First-principles data

the gas-phase dissociation SiOF(OH) → SiF(OH) + O was studied in PBE0-D3(BJ)//ωB97X-D3(BJ) (remark: not checked against measurements), where its ΔE_diss(0 K) equals 5.36 eV.

Within transition-state theory on r²SCAN+rVV10 (no better than guessing on published processes), the initial uptake of RuO4 after the inhibitor bis(dimethylamino)dimethylsilane (100 Pa; a full layer wherever it stays) on bare Ru(0001) versus methylated amorphous SiO2 (SiOCH model) with 2.8 Si-CH3 per nm² and 1.4 OH per nm² (precursor supplied at 10 Pa) (remark: this method missed its lab check on sticking probabilities; first steps on ideal surfaces, not a film's selectivity; one patch of a glass that a learned potential made; the limits are for a further step that takes 1 s or no time; the slab may have a lower form; this approach missed its lab check on selectivity; uptake on Ru(0001) is rough; uptake on SiOCH may be too low) is found to have a lower limit of log10 r_uptake(Ru(0001)) − log10 r_uptake(SiOCH) at 250 °C of 1.1, a lower limit of log10 r_uptake(Ru(0001)) − log10 r_uptake(SiOCH) at 350 °C of 1.3, a log10(uptake rate on Ru(0001) / uptake rate on SiOCH) at 250 °C, upper limit of 3.8 and a log10(uptake rate on Ru(0001) / uptake rate on SiOCH) at 350 °C, upper limit of 5.9.

Within r2SCAN, O migration by the interstitial mechanism in TiSi2 (Fddd) (with a the shortest axis and c the longest, at the highest saddle for diffusion within the (010) plane, O next to 2 Si and 1 Ti) is found to have a minimum O-Si distance of 1.67 Å, a minimum O-Ti distance of 1.90 Å, a distance from O to the nearest ideal Si lattice site of 1.01 Å and a jump length of O of 1.59 Å.

gaseous MoO(OMe)2 (name: dimethoxooxomolybdenum) was studied in binary-encounter-Bethe (BEB) theory on Hartree-Fock orbitals with an ωB97M-V threshold (remark: not checked against measurements; Hartree-Fock's electronic state may differ from DFT's; a ground state's spin is unsure), where its total electron-impact ionization cross section at 8 eV equals 0.110 Å², its total electron-impact ionization cross section at 10 eV equals 0.525 Å², its total electron-impact ionization cross section at 12 eV equals 0.896 Å², its total electron-impact ionization cross section at 15 eV equals 1.96 Å², its total electron-impact ionization cross section at 20 eV equals 4.54 Å² and its total electron-impact ionization cross section at 30 eV equals 8.89 Å².

CoCl2* → CoCl* + Cl* on Al/Co-terminated CoAl(110) was studied in r²SCAN+rVV10//rev-vdW-DF2 (remark: the same calculation in rev-vdW-DF2 missed its lab check; the energy of spin polarization is rev-vdW-DF2's; may be off by tenths of an eV, from the treatment of spin; may be too high, as its change with spin is borrowed; it probably has a faster way to split; no saddle was found on the path; the slab's lower magnetic state isn't used), where its energy of the highest point on the proposed path relative to the adsorbed reactant equals 0.24 eV.

A free-standing (111) slab, 4.95 nm thick, of scandium trialuminide (Al3Sc) (#221) (21 monolayers) was studied in r2SCAN, where its separation of atomic planes 1 and 2 from the top after relaxation equals 2.422 Å, its separation of atomic planes 2 and 3 from the top after relaxation equals 2.383 Å and its separation of atomic planes 3 and 4 from the top after relaxation equals 2.360 Å.

The reaction [C2H3O2]* + Ru(tmm)(CO)3 → [C2H3O2]Ru(tmm)(CO)2* + CO (Ru(tmm)(CO)3 = tricarbonyl(trimethylenemethane)ruthenium) at a full inhibitor layer of acetic acid (bound by AcOH → C2H3O2* + ½ H2; 6.8 per nm²) on bare Co(0001) (1.47 nm² cell) was studied in r²SCAN+rVV10 (remark: not checked against measurements), where its E(adsorbed products) − E(separated reactants) equals 1.05 eV.

polar orthorhombic (Pca21) HfO2 with Ca on 3.12% of the cation sites and compensating vacancies on 1.56% of the O sites ((111) film at 0% biaxial strain, one quasi-random Hf31CaO63 cell, uniform polarization reversal with the polar and spacer layers swapping roles) was studied in r²SCAN+rVV10 (remark: not checked against measurements; another path to the same state is lower), where its polarization switching barrier equals 91.7 meV per formula unit.

Within ωB97M-V//PBE0-D3(BJ), the gas-phase reaction MoCl4(OH) → MoCl3(OH) + Cl is found to have a bond dissociation enthalpy, ΔH_298 of 201.0 kJ/mol, a reaction free energy at 298 K and 1 bar of 159 kJ/mol, a reaction free energy at 500 K and 1 bar of 130 kJ/mol and a reaction free energy at 700 K and 1 bar of 101 kJ/mol.

Within r²SCAN+rVV10//rev-vdW-DF2, SiBr2Cl(ads) → SiBr2(ads) + Cl(ads) on Si-terminated tetragonal WSi2(112) (remark: not checked against measurements) is found to have a ΔE_rxn (species adsorbed separately) of -0.52 eV.

Within rev-vdW-DF2//r²SCAN+rVV10, F2 on free-standing monolayer MoS2 with 1/16 of the top-layer S atoms removed (coverage 0.72 per nm², reacted: split into 2 × F (on Mo), 1 F-F bond opened) (remark: not checked against measurements) is found to have an E_ads for reactive adsorption from the gas phase (negative if exothermic) of -4.74 eV.

A native C interstitial in carbon (C) (#227) (ground-state configuration in each charge state) was studied in DD-r²SCAN, where its algebraically smallest eigenvalue of P_ij, the elastic dipole tensor, in the -1 charge state with E_F at the valence-band edge (positive if the crystal expands) equals 13.5 eV, its middle eigenvalue of the elastic dipole tensor, charge state -1, E_F at the valence band maximum (positive for lattice expansion) equals 15.9 eV and its P_1 in the -1 charge state for E_F = E_v (elastic dipole principal values ordered P_1 ≥ P_2 ≥ P_3, positive for dilatation of the crystal) equals 66.8 eV.